First-principles data

Crystal	Case	Method	Remark	Result
surface dissociation step O2(ad) → 2 O(ad) on iridium(111) with a pre-existing oxygen coverage of 9.7 atoms per nm²	periodic surface cell of 1.03 square nanometres	r²SCAN+rVV10//rev-vdW-DF2	the same calculation in rev-vdW-DF2 missed its lab check on clean surfaces' barriers; the barrier may be too high, as the path starts above the reactants' lowest state; the layer rearranges into a higher form than its reference, and a lower one may exist; the search may have missed a lower arrangement of the layer; any barrier to entering the layer is left out	ETS relative to the gas-phase reactant -0.10 eV
reaction Rh(cod)(Cp)* → Rh(cod)* + (Cp)* on Rh(111) precovered with 5.1 O per nm²	1.57 nm² cell, cod: 1,5-cyclooctadiene	RPBE//rev-vdW-DF2	any barrier to entering the layer is left out; the saddle is mainly another motion than the bond's breaking	ETS relative to the gas-phase reactant 0.94 eV
reaction Ru(cod)(CO)3* → Ru(cod)(CO)2* + CO* on Ru(0001)	cod: 1,5-cyclooctadiene	optB88-vdW//rev-vdW-DF2	the same calculation in rev-vdW-DF2 missed its lab check; the saddle is mainly another motion than the bond's breaking; the top lies below the separated reactants or products	ETS relative to the gas-phase reactant -3.96 eV
the reaction BH2Br* → BHBr* + H* on Mo(111)	-	optB88-vdW//rev-vdW-DF2	the same calculation in rev-vdW-DF2 missed its lab check; only an estimate, as no saddle converged; a reactant or product has no intact minimum	ETS relative to the gas-phase reactant -2.30 eV
the reaction HBr* → Br* + H* on Si-terminated C54-TiSi2(111) precovered with 8.8 Br per nm²	1.36 nm² cell	optB88-vdW//rev-vdW-DF2	the same calculation in rev-vdW-DF2 missed its lab check on clean surfaces' barriers; the layer has a lower arrangement that the search missed; the surface itself rearranges; the layer rearranges into a higher form than its reference, and a lower one may exist; the search may have missed a lower arrangement of the layer; may include a further rebuilding of the surface; the layer is metastable	ETS relative to the gas-phase reactant 0.65 eV
reaction N2* → 2 N* on Si-terminated tetragonal MoSi2(112) precovered with 16.9 Si per nm²	periodic surface cell of 1.24 square nanometres	optB88-vdW//rev-vdW-DF2	the same calculation in rev-vdW-DF2 missed its lab check on clean surfaces' barriers; the layer has a lower arrangement that the search missed; the surface itself rearranges; counts from the reactant's rearranged layer	ETS relative to the gas-phase reactant 0.36 eV; change in apparent activation energy relative to the clean surface, both measured from the gas phase -0.53 eV